First-principles data

the RPA on formation and cohesion (on r2SCAN's orbitals) predicts that hexagonal ordered Hf₀.₂₅Ti₀.₇₅ (P6/mmm, No. 191) has an E_coh (RPA) of 5.01 eV atom⁻¹.
the RPA on formation and cohesion (on r2SCAN's orbitals) gives tetragonal CaNiGe (P4/nmm, No. 129) an E_coh (RPA) of 3.73 eV atom⁻¹ and a RPA energy of formation ΔE_f of -0.504 eV atom⁻¹.
the RPA on formation and cohesion (on r2SCAN's orbitals) predicts that Mn2Co3Si (P-3m1) has an E_coh (RPA) of 3.91 eV atom⁻¹.
the RPA on formation and cohesion (on r2SCAN's orbitals) predicts that LiClO4·3H2O (P63mc) has an E_coh (RPA) of 3.11 eV atom⁻¹ and a RPA energy of formation ΔE_f of -0.858 eV atom⁻¹. As measured, it has a formation enthalpy of -1298 kJ/mol for LiClO4(H2O)3 (298.15 K).